Computed values

[r2SCAN] Pd5Zn (R32): bare plasma frequency ω_pl = 4.31 eV, v_F,rms = 2.69 ×10⁵ m/s, λ × ρ_0 = 9.03 ×10⁻¹⁶ Ω m², lowest plasma frequency ω_p = 3.82 eV, largest principal value of ω_p = 4.53 eV, electrical resistivity times electron mean free path (ρ·λ) for transport along the best axis = 8.41 ×10⁻¹⁶ Ω m²
[r2SCAN+rVV10] LiBa2Pd4Bi3 (P-4m2): theoretical VBM–CBM gap = 0.0 eV
[HSE06] Cs1 S1 Se1 U1 (R3m): theoretical minimum direct energy gap = 0.56 eV
[r2SCAN] Ag1 Sc3 Zr2 (P4/mmm): number of 3d electrons per scandium atom in filled states = 1.8, DOS-weighted average of E − E_F over occupied Sc 3d states = -1.07 eV, number of 4d electrons per zirconium atom in filled states = 3.3, DOS-weighted average of E − E_F over occupied Zr 4d states = -1.05 eV, number of 4d electrons per silver atom in filled states = 9.8, DOS-weighted average of E − E_F over occupied Ag 4d states = -5.20 eV
[r2SCAN] HfRhIrAl (F-43m): magnitude of m_s(Rh) with SOC = 0.26 μ_B, total spin moment M_spin with spin–orbit coupling (SOC) = 0.41 μB per formula unit
[r2SCAN] Ir1 Rh5 Zr4 (C2/m): formation energy per atom = -0.9 eV per atom
[r2SCAN] Ca2 Ga3 Ge1 (Pmm2): wavelength of the reflectance dip = 410 nm, minimum reflectance of the dip = 41 %
[r2SCAN] Fe6 Si6 Y1 (P6/mmm): maximum integrated spin magnetization within an atomic sphere = 2.31 μ_B, energy change from the most favourable altermagnetic order to the most favourable competing order = -287 meV per magnetic atom
[r2SCAN+rVV10] C₃₄H₃₀N₄O₁₂ (P-1): hole eff. mass (10° from [1−10]) = 4.4 m₀, hole eff. mass (13° from [110]) = 15 m₀
[r2SCAN+rVV10 shifted to the HSE06 gap] C13H9AgN4O3 (Cc): theoretical absorption edge offset above E_g = 0.07 eV, direct absorption edge (α = 10 μm⁻¹) = 3.56 eV, direct absorption coefficient at 589 nm = 0.00 per μm, theoretical maximum power conversion efficiency of a 0.5 μm thick solar cell from direct absorption = 7.7 %
[r2SCAN] Co8 Ge1 (I4/mmm): stiffness matrix element C11 = 339 GPa, stiffness matrix element C12 = 77.4 GPa, stiffness matrix element C13 = 159 GPa, stiffness matrix element C33 = 249 GPa, stiffness matrix element C44 = 132 GPa, stiffness matrix element C66 = 43.1 GPa
[r2SCAN] TiWTc (Cmcm): mean Bader charge on titanium atoms = 1.33 e, mean Bader charge on tungsten atoms = -0.21 e, mean Bader charge on technetium atoms = -1.12 e